DFT results

Q: What does HSE give for the trigonal Na3InCl6 (0001) surface (12.4-Å-thick slab)?
A: The electron affinity (EA) is 3.87 eV.